Q: What does ωB97X-D3(BJ) give for gaseous HfCl(NH2) (name: amidochlorohafnium)?
A: The d(Hf–Cl) is 2.338 Å, the d(Hf–N) is 1.995 Å and the Cl–Hf–N valence angle is 140 °.

Task: estimate the ωB97X-D3(BJ) result for the protonolysis reaction HfF4(g) + HCl(g) → HfClF3(g) + HF(g).
Answer: Hf-Cl bond length in the first product (bond formed by the reaction) 2.34 Å, MBO of the newly formed Hf–Cl bond in product 1 1.08, Hirshfeld partial charge on the Hf atom of the first product 0.96 e, H–F internuclear separation for the new bond in the second-listed product 0.93 Å and MBO of the newly formed H–F bond in product 2 0.97

Task: estimate the ωB97X-D3(BJ) result for gaseous HfCl2Br (name: bromodichlorohafnium).
Answer: Hf–Cl interatomic distance (central atom to ligand) 2.324 Å, d(Hf–Br) 2.471 Å, Br–Hf–Cl valence angle 120 ° and Cl–Hf–Cl valence angle 120 °

Q: What does ωB97X-D3(BJ) give for gaseous HfCl3(NSi2H6)⁺ (doublet, cation of: trichloro(disilylamido)hafnium)?
A: The Hf–Cl interatomic distance (central atom to ligand) is 2.293 Å, the d(Hf–N) is 2.159 Å, the minimum Cl-Hf-Cl angle is 115 °, the largest ∠Cl–Hf–Cl is 116 °, the min ∠Cl-Hf-N is 102 ° and the widest Cl–Hf–N angle is 103 °.

Q: What does ωB97X-D3(BJ) give for the gas-phase reaction HfCpCl3 + cyclo[OSiH2OSiH2] → Hf(OSiH2OSiH2Cl)CpCl2 (second reactant: a molecular model of a siloxane ring of two Si; surface modeled: silica)?
A: The hafnium–chlorine distance across the broken bond in the product is 4.14 Å, the Mayer bond index for the cleaved Hf-Cl bond in the product is 0.04, the newly formed Hf–O bond distance in the product is 1.94 Å, the Hf-O Mayer BO (bond formed, product) is 1.00, the newly formed Si–Cl bond distance in the product is 2.06 Å and the Si-Cl Mayer BO (bond formed, product) is 1.08.

Task: estimate the ωB97X-D3(BJ) result for the protonolysis reaction HfCl4(g) + H2O2(g) → Hf(OOH)Cl3(g) + HCl(g).
Answer: internuclear separation of the reacting Hf–Cl bond in the first reactant 2.31 Å, Mayer bond order in reactant 1 of the Hf–Cl bond involved in the reaction 1.17, Hirshfeld charge of Hf in the first reactant 0.66 e, length of the hydrogen–oxygen bond that reacts in the second reactant 0.97 Å and second-reactant Mayer bond order for the H–O bond that undergoes reaction 0.98

Q: What does ωB97X-D3(BJ) give for the reactant complex of the gas-phase reaction HfCl4 + cyclo[NHSiH2NHSiH2] → Hf(cyclo[NSiH2NHSiH2])Cl3 + HCl (singlet; second reactant: a molecular model of a silazane ring of two Si; surface modeled: silicon nitride)?
A: The Hf-Cl bond length (bond that breaks during the reaction) is 2.36 Å, the Hf–Cl Mayer BO (bond cleaved in the reaction) is 1.05, the H-N bond length (bond that breaks during the reaction) is 1.02 Å, the H–N Mayer BO (bond cleaved in the reaction) is 0.90, the Hf–N distance (bond formed in the reaction) is 2.33 Å and the Mayer bond index of the Hf-N bond that the reaction creates is 0.42.

Task: estimate the ωB97X-D3(BJ) result for the pre-reaction complex for the gas-phase abstraction reaction HfCl4 + CH3 → HfCl3 + CH3Cl (doublet state).
Answer: Hf-Cl bond length (bond that breaks during the reaction) 2.33 Å, Hf–Cl Mayer BO (bond cleaved in the reaction) 1.13, C–Cl distance (bond formed in the reaction) 3.29 Å and Mayer bond index of the C-Cl bond that the reaction creates 0.00